AM05 run on MgCuSn2Sb4 [I-4] finished: electronic density of states near the Fermi level (within about 0.4 eV) = 0.353 states/eV per atom
HSE06 run on CsNaMgCdBi₂ [Pmm2] finished: crystallographic density Dx = 5.370 g/cm3, average nearest-neighbour interatomic distance = 3.200 Å, cell parameter a = 4.800 Å, length of lattice vector b = 4.819 Å, c = 9.500 Å, Cs-site bond length averaged over the 9 nearest neighbours = 4.067 Å
SevenNet-l3i5 (machine-learned potential) run on TiW₂Al₂ [P4/mbm] (remark: doubtful: it relaxed to a cell whose proportions differ from the given one's by over 8%) finished: V/N = 15.5 Å^3/atom
LDA run on SnZn₃ [Pm3̄m] finished: electronic density of states near the Fermi level (within about 0.2 eV) = 0.353 states/eV per atom, G_VRH = 6.81 GPa, polycrystalline Young's modulus (Hill) = 19.86 GPa, C11 = 112.3 GPa, C12 = 58.84 GPa, C44 = 1.33 GPa